DFT results

Within DFT-PBEsol, Y2CoPtB (P4/mmm) (-1.5% biaxial strain in the (110) plane) is found to have a volume of 18 Å³/atom.

Ba2LuAsO6 (Fm-3m, No. 225) was studied in SevenNet-l3i5+D3(BJ) (machine-learned potential), where its lowest optical phonon at the zone centre (negative if imaginary) equals 124.5 cm⁻¹.

Zr2In (I4/mmm) was studied in DFT-HSE06, where its bulk modulus equals 97 GPa.

Within DFT-r2SCAN, Ba2LuPO6 (Fm-3m, No. 225) (remark: doubtful) is found to have a hole mass (harmonic mean over directions) of 1.892 m_e.

BaSiTe3 (P-1, No. 2) was studied in DFT-PBEsol (remark: doubtful), where its static dielectric constant equals 18.

HfGeSe4 (I41/a, No. 88) (+2.4% axial strain along [100] at fixed cross-section) was studied in SevenNet-0 (machine-learned potential) (remark: without LO-TO splitting), where its highest zone-center phonon equals 197 cm-1.

Cs3AgO2 (Ibam) was studied in r2SCAN+D3(BJ), where its calculated smallest direct gap equals 1.865 eV.

SnSTe (C2/m, No. 12) (+1.6% (100) biaxial strain, out-of-plane dimension fixed) was studied in DFT (LDA), where its calculated band gap equals 0.0 eV.

CO2 (C2) (-3% biaxial strain in the (001) plane) was studied in AM05, where its calculated band gap equals 7.9 eV.

In3Te4 (R-3m, No. 166) (+0.75% uniaxial strain parallel to [1-100]) was studied in r2SCAN+D3(BJ), where its lattice constant a equals 4.291 Å, its lattice constant c equals 41.16 Å, its density equals 6.519 g/cm³, its mean distance to the nearest neighbour equals 2.932 Å, its shortest distance from In to its first shell of neighbours equals 2.865 Å and its longest distance from In to its first shell of neighbours equals 3.240 Å. When unstrained In3Te4 (hR7, R-3m) is measured, a = 4.27, c = 40.9 Å.

Sc3ZrN4 (Cmmm, No. 65) was studied in DFT-r2SCAN, where its density equals 5.080 g/cm³, its mean distance to the nearest neighbour equals 2.254 Å, its lattice constant a equals 6.389 Å, its lattice constant b equals 9.030 Å, its lattice constant c equals 3.197 Å and its mean distance from the Zr site to its 6 nearest neighbours equals 2.252 Å.

Sc4In3N7 (R3m, No. 160) was studied in DFT-r2SCAN, where its calculated smallest direct gap equals 1.754 eV.

ordered Cs0.5K1.5Te (P-4m2, No. 115) (at the lattice parameters of CsK3Se2) was studied in DFT-PBEsol, where its calculated band gap equals 2.0 eV.

Within AM05, K2BaSnI6 (R3, No. 146) is found to have a formation energy of -1.3 eV/atom.

MoGe (Cmcm, No. 63) (at the lattice parameters of MoSi) was studied in DFT-PBEsol, where its electron-phonon coupling constant λ equals 0.322 and its electrons' mean free path at 300 K equals 6.718 nm.

Within DFT-HSE06, GaBiO4 (Cmmm, No. 65) is found to have a calculated smallest direct gap of 1.086 eV, a hole mass (harmonic mean over directions) of 1.367 m_e, a shear modulus (Hill average) of 87.67 GPa, a Young's modulus (Hill average) of 227.6 GPa, a Poisson's ratio (Hill average) of 0.298 and a longitudinal speed of sound in a polycrystal of 6.109 km/s.

Cr2PtAu5 (I4/mmm, No. 139) was studied in DFT-PBEsol (remark: without LO-TO splitting), where its highest zone-center phonon equals 203 cm-1.

ordered In0.5Al0.5P (P-4m2, No. 115) (+1% (110) biaxial strain) was studied in DFT-PBEsol, where its volume equals 23 Å³/atom.

Within PET-OMat-S (machine-learned potential), chalcopyrite copper indium sulfide is found to have a highest zone-centre vibration of the computed cell of 301.4 cm⁻¹.

Within BLYP, TaNb2 (Cmcm, No. 63) is found to have a volume of 19 Å³/atom.

Within DFT-r2SCAN, Be2ZnSe3 (Cc, No. 9) is found to have a shortest distance from Be to its first shell of neighbours of 2.224 Å and a longest distance from Be to its first shell of neighbours of 2.270 Å.

Within DFT-r2SCAN, Sr2TaNbO7 (Cm, No. 8) is found to have a lowest optical phonon at the zone centre (negative if imaginary) of 80.22 cm⁻¹, a mean electronic relative permittivity of 3.156 and a long-wavelength refractive index (mean over directions) of 1.776.

Li5PS (P4/mmm, No. 123) (+1.6% uniaxial strain parallel to [001]) was studied in vdW-DF-cx, where its volume equals 14 Å³/atom.

HfMoN2 (P-6, No. 174) was studied in DFT (LDA) (remark: doubtful: it includes the strain energy of another functional's geometry), where its formation energy equals -1.4 eV/atom.

Within SCAN+rVV10, PF3 (phosphorus trifluoride) (Ama2, No. 40) (under an applied pressure of 2 GPa) (remark: doubtful: the pseudopotential, basis or grid may have caused an error) is found to have a volume of 14 Å³/atom.

Within DFT-HSE06, CaPdZn6 (P4/mmm, No. 123) is found to have a volume of 19 Å³/atom.

KRb3I4Br2Cl2 (P1, No. 1) was studied in DFT-HSE06, where its bulk modulus equals 9 GPa.

Ga2BNSb2 (Imm2) was studied in PET-MAD-S 1.6 (machine-learned potential), where its formation energy equals 0.1 eV/atom.

L10 TaIr (+1.5% axial strain along [100] at fixed cross-section) was studied in PET-OMAD-S (machine-learned potential) (remark: without LO-TO splitting), where its highest zone-center phonon equals 178 cm-1.

MgPt5 (Cmmm, No. 65) was studied in EAM (force field) (remark: without LO-TO splitting), where its highest zone-center phonon equals 373 cm-1.

LaNbS4 (P2/c, No. 13) was studied in DFT-HSE06, where its calculated band gap equals 1.7 eV.

Within TASK, Ag2CaPbBr6 (R3) is found to have an electron effective mass of 0.92 m_e.